Simulation summary

U₃Al₂Si₃ (space group I4cm) by PBEsol+SOC => density of states within about 0.4 eV of the Fermi level 1.802 states/eV per atom, largest orbital moment on one atom, in size 1.347 μB
ZrNb₄CrC₆ (space group P2/m) by DFT (r2SCAN) (remark: not the ground state) => density of states within about 0.4 eV of the Fermi level 0.317 states/eV per atom, spin polarisation near the Fermi level 12.18 %, largest spin moment on one atom 2.430 μB
Ca₂ScPt₄Si₃ (space group C222), Vac(Si)× center (5-fold site), 30-atom host supercell by HISS => density of states within about 0.4 eV of the Fermi level 0.390 states/eV per atom
Mg₁₀LaPd₂ (space group P1̄), Hᵢ× center, 26-atom host supercell by DFT (r2SCAN) => density of states within about 0.4 eV of the Fermi level 0.455 states/eV per atom
Hf₃Ta₂S₃Se₇ (space group P3m1), As(S) center (site 2 of 3), site fraction 1/9 by HSE12 => density of states within about 0.4 eV of the Fermi level 0.241 states/eV per atom
Ca₈Mg₂In (space group Imm2) by DFT (r2SCAN) => density of states within about 0.4 eV of the Fermi level 0.825 states/eV per atom
9R-BaRuO3 (space group R-3m) by DFT (r2SCAN) => density of states within about 0.4 eV of the Fermi level 0.588 states/eV per atom
beta′-Mg₉Si₅, Sn(Mg) center (4-fold site), site fraction 1/18 by hybrid DFT (HSE06) => density of states within about 0.4 eV of the Fermi level 0.147 states/eV per atom
LaAuGe (space group P6̄m2), As(Ge) center, site fraction 1/12 by DFT (PBEsol) => density of states within about 0.4 eV of the Fermi level 0.638 states/eV per atom
Co2Al5 (space group P63/mmc), Cu substituting for Co (6-fold site), 1 in 8 by r2SCAN-L => density of states within about 0.4 eV of the Fermi level 0.303 states/eV per atom
Zr₃TaN₂ (space group Cmcm), Oᵢ× center, 24-atom host supercell by hybrid DFT (HSE06) => density of states within about 0.4 eV of the Fermi level 0.342 states/eV per atom
NiAlS₂ (space group I4̄2d) by r2SCAN+SOC (remark: doubtful: the cell's symmetry or starting geometry may have kept it from a lower structure) => density of states within about 0.4 eV of the Fermi level 0.441 states/eV per atom, largest spin moment on one atom 0.862 μB
ordered Ta₀.₅Nb₀.₅Mo₃ (space group P4/mmm), W(Nb) center, site fraction 1/4 by hybrid DFT (HSE06) => density of states within about 0.4 eV of the Fermi level 0.390 states/eV per atom
Ir2Co3 (space group I4/mmm), Ni substituting for Ir, 1 in 10 by hybrid DFT (HSE06) (remark: doubtful: the cells may be in different spin or electronic states, so their differences needn't come from the stated change) => density of states within about 0.4 eV of the Fermi level 0.458 states/eV per atom, spin polarisation near the Fermi level -11.72 %, net spin moment of the cell 31.75 μB
TiMoCo₆ (space group Pmm2), Vac(Co)× center (site 3 of 4), 32-atom host supercell by DFT (r2SCAN) (remark: doubtful) => density of states within about 0.4 eV of the Fermi level 0.839 states/eV per atom, spin polarisation near the Fermi level -42.12 %, net spin moment of the cell 27.25 μB, largest spin moment on one atom 1.726 μB
Ca₂MnPd₇P₃ (space group I4̄m2) by DFT (r2SCAN) => density of states within about 0.4 eV of the Fermi level 0.380 states/eV per atom, spin polarisation near the Fermi level 4.78 %, largest spin moment on one atom 4.256 μB
Pt₂B (space group P6₃/mmc), Be(Pt) center, site fraction 1/16 by SOGGA => density of states within about 0.4 eV of the Fermi level 0.440 states/eV per atom
Ti₂Zn₅Sn (space group Pbam) by N12 => density of states within about 0.4 eV of the Fermi level 0.464 states/eV per atom
YInIr2O7 (space group Imma) by hybrid DFT (HSE06) => density of states within about 0.4 eV of the Fermi level 0.142 states/eV per atom, energy of mixing from Y2Ir2O7 and In2Ir2O7 in the Fd-3m structure -29.98 meV/atom
BaRh₃B₂ (space group P6/mmm) by hybrid DFT (HSE06) => density of states within about 0.4 eV of the Fermi level 0.206 states/eV per atom
TiRh₃In₂ (space group P4/mmm) by TM => density of states within about 0.4 eV of the Fermi level 0.567 states/eV per atom
Sn3Ge3Si8 (space group P1), neutral Ge-on-Si antisite (site 2 of 8), 42-atom cell by hybrid DFT (HSE06) => density of states within about 0.4 eV of the Fermi level 0.017 states/eV per atom
Ta₄AlC₃ MAX phase, Zr(Al) center, 25% Zr substitution by DFT (r2SCAN) => density of states within about 0.4 eV of the Fermi level 0.346 states/eV per atom
Cr3Ir (space group Pm-3n) by optB88-vdW => density of states within about 0.4 eV of the Fermi level 1.409 states/eV per atom